Calculations on an O atom (in C3H7Cl3MoO; bonded to C and Mo) of the adsorbed product of the step O-MoCl4* + iPrOH → O-MoCl3(OiPr)* + HCl (earlier: MoCl5 binds at O-H and loses Cl as HCl) on α-cristobalite SiO₂(101) with 4.9 Q³ silanols/nm² (θ = 0.61 nm⁻²) with HSE06 ΔSCF on r²SCAN+rVV10 geometries (remark: its lab check passed, but had no case like this; the product may have lower forms) yield an O 1s core ionization energy (relative to the vacuum level of the surface with no adsorbate, calibrated using one experimental peak) of 537.84 eV and an O 1s CLS relative to the substrate component of -0.11 eV.

Calculations on an O atom (in Cl3MoO; bonded to Mo) of the adsorbed product of the step O-H* + MoOCl4 → O-MoOCl3* + HCl on hydroxylated α-Al2O3(0001), with 15.3 bridging OH per nm² (coverage 0.73 per nm²) with HSE06 ΔSCF on r²SCAN+rVV10 geometries (remark: its lab check passed, but had no case like this; the product may have lower forms; less sure, as electrons probably drifted into a level that the hole pulls down) yield an O 1s core ionization energy (relative to the vacuum level of the surface with no adsorbate, calibrated using one experimental peak) of 535.18 eV and an O 1s CLS relative to the substrate component of 1.03 eV.

Calculations on a surface O atom (bonded to 2 Hf, and to Si of the adsorbate; level with the adsorbate-free surface's top heavy atom) beside the adsorbed product of the step SiMe3Cl → SiMe3* + Cl* on clean monoclinic HfO₂(1̄11) surface (θ = 0.76 nm⁻²) with HSE06 ΔSCF on r²SCAN+rVV10 geometries (remark: its lab check passed, but had no case like this; the product may have lower forms) yield an O 1s core ionization energy (relative to the vacuum level of the surface with no adsorbate, calibrated using one experimental peak) of 536.04 eV and an O 1s CLS relative to the substrate component of 0.56 eV.